Task: estimate the PBEsol + non-self-consistent spin-orbit coupling on rescaled r²SCAN geometries result for a free-standing [001] nanowire (d = 0.41 nm) of HfSi2 (hafnium disilicide) [No. 63] (3 atoms per unit cell, composition HfSi2, T = 300 K, transport along the wire axis) (remark: not checked against measurements; functionals differ widely on its moments; very sensitive to the Fermi level).
Answer: ballistic conductance for a Fermi level shift of -0.2 eV 2.20 G₀, ballistic conductance for a Fermi level shift of -0.1 eV 1.85 G₀, ballistic conductance for a Fermi level shift of +0.1 eV 2.48 G₀ and ballistic conductance for a Fermi level shift of +0.2 eV 3.00 G₀

Q: What does r2SCAN meta-GGA give for the Ta-Ca pair (Ta_Zr–Ca_Zr) in monoclinic zirconia [No. 14] (net charge -1 e) (remark: such values missed their lab check)?
A: The initial-state ΔBE(O 1s) vs. defect-free crystal (single atom at r = 4.2 Å from defect center) is -0.61 eV.

Task: estimate the RPBE on r²SCAN+rVV10 geometries result for a shorted capacitor of polar (Pca21) Hf0.5Zr0.5O2 (001) between N-ended TiN(111) electrodes (8 cation planes thick, ordered alloy, rock-salt TiN strained to fit the film, abrupt single-domain model, polarization counted from cubic fluorite, with 1/2 O added and 1/2 H added for each outermost cation at its top interface, polarized toward the top interface) (remark: not checked against measurements; an electrode reconstructed; an electrode reconstructed in the reference capacitor).
Answer: Δ(E_CBM − E_F) at the top interface relative to the stoichiometric termination -1.75 eV

Q: What does PBEsol on rescaled r²SCAN geometries give for an unsupported 1.85-nm-thick nanosheet with (111) faces, made of ScAl [No. 221] (19-layer slab, Al-terminated on both sides) (remark: this method missed its lab check on elements' work functions)?
A: The WF is 4.54 eV.